| crystal | symmetry | case | theory | remark | specific surface energy [J m⁻²] | measured |
|---|---|---|---|---|---|---|
| (100) CaC2-type LuC2 surface | - | film 3.5 angstroms in thickness | SevenNet-0 (machine-learned potential) | - | 0.9 | - |
| (110) B2 BeCo surface | - | film 11.0 angstroms in thickness | DFT-PBE | - | 2.7 | - |
| In4GaP5 | Imm2 | (100) surface, 8.2 Å film | PET-MAD-S 1.6 (machine-learned potential) | - | 0.7 | - |
| (001) cubic Si2C surface | Fd-3m | film 6.1 angstroms in thickness | DFT-r2SCAN | - | 0.6 | - |
| (100) monoclinic AgAl5 surface | C2/m | film 14.0 angstroms in thickness | EAM (force field) | - | 1.0 | - |
| (11-20) trigonal InAlN2 surface | P3m1 | film 5.0 angstroms in thickness | DFT-PBE | doubtful: it includes the strain energy of another functional's geometry | 1.5 | - |
| 4H-Cu | P63/mmc | (0001) surface, 14.7 Å film | EAM (force field) | - | 1.2 | Cu (Fm-3m): mean surface energy = 1.73 J/m² (at high temperature, zero creep) |
| (10-10) hexagonal WN surface | P6_3mc | film 5.1 angstroms in thickness | DFT-PBE | - | 1.0 | - |
| (010) orthorhombic Ru3Rh surface | Pmmn | film 6.5 angstroms in thickness | DFT-PBEsol | doubtful: it includes the strain energy of another functional's geometry | 2.9 | - |
| wurtzite CdS | P63mc | (11-20) surface, 6.3 Å film | PW91 | doubtful: it includes the strain energy of another functional's geometry | 0.4 | - |
| Ti5NbN6 | C2/m | (100) surface, 9.0 Å film | optB88-vdW | doubtful: it includes the strain energy of another functional's geometry | 2.9 | - |
| (110) orthorhombic IrNiGeSi surface | Pmm2 | film 4.5 angstroms in thickness | DFT-r2SCAN | - | 1.1 | - |
| (11-20) rhombohedral PtAg3Cu4 surface | R3m | film 4.1 angstroms in thickness | DFT-PBEsol | - | 1.6 | - |
| GaAlNAs | R3m | (11-20) surface, 3.5 Å film | DFT-PBE | - | 0.1 | - |
| (100) tetragonal RuCuAl4 surface | I422 | film 11.9 angstroms in thickness | DFT-PBEsol | - | 1.8 | - |
| (100) tetragonal CoNi2Si6 surface | I4/mmm | film 7.6 angstroms in thickness | PET-OMat-S (machine-learned potential) | - | 1.4 | - |
| (110) quaternary Heusler RuFeCoSi surface | - | film 6.0 angstroms in thickness | MACE-MPA-0 (machine-learned potential) | - | 2.0 | - |
| (11-20) EuGe2-type CaSi2 surface | - | film 7.7 angstroms in thickness | DFT-PBE | - | 0.8 | - |
| HfZrO4 | I-4m2 | (100) surface, 8.0 Å film | PET-OMAD-S (machine-learned potential) | - | 1.0 | - |
| (001) monoclinic Ni3In2Sb2 surface | C2/m | film 5.0 angstroms in thickness | DFT (LDA) | doubtful: it includes the strain energy of another functional's geometry | 0.8 | - |
| (010) monoclinic Co3NiSi2 surface | P2_1/m | film 7.3 angstroms in thickness | DFT (LDA) | - | 2.8 | - |
| (110) InP surface | - | film 16.8 angstroms in thickness | DFT-PBE | - | 0.6 | surface energy = 0.86 J/m² ((110) face, fracture surface energy) |
| (11-20) rhombohedral GaAlAs2 surface | R3m | film 8.0 angstroms in thickness | DFT-PBEsol | - | 0.7 | - |
| (110) tetragonal Rb3BrI2 surface | P4/mmm | film 12.1 angstroms in thickness | DFT-PBEsol | - | 0.1 | - |
| (11-20) trigonal MgZnSSe surface | P3m1 | film 16.1 angstroms in thickness | DFT (LDA) | doubtful: it includes the strain energy of another functional's geometry | 0.4 | - |
| (0001) hcp Au surface | - | film 7.2 angstroms in thickness | EAM (force field) | - | 1.2 | Au (Fm-3m): mean surface energy = 1.4 J/m² (solid-vapor) |
| (001) cubic Na3PS4 surface | I-43m | film 17.3 angstroms in thickness | PBE+D3 | doubtful: it includes the strain energy of another functional's geometry | 0.5 | - |
| (100) orthorhombic PtNiGe2 surface | Pmn2_1 | film 5.4 angstroms in thickness | WC | doubtful: it includes the strain energy of another functional's geometry | 1.6 | - |
| (10-10) hexagonal ZrN surface | P6_3/mmc | film 10.9 angstroms in thickness | optB86b-vdW | doubtful: it includes the strain energy of another functional's geometry | 2.5 | - |
| (001) tetragonal AlSc2N3 surface | I4/mmm | film 6.5 angstroms in thickness | DFT-PBE | - | 0.9 | - |
| (010) orthorhombic CoFe surface | Cmmm | film 16.0 angstroms in thickness | optB86b-vdW | doubtful: it includes the strain energy of another functional's geometry | 2.7 | - |
| (010) orthorhombic TaGeSi surface | Fdd2 | film 8.7 angstroms in thickness | PET-OMat-S (machine-learned potential) | - | 1.7 | - |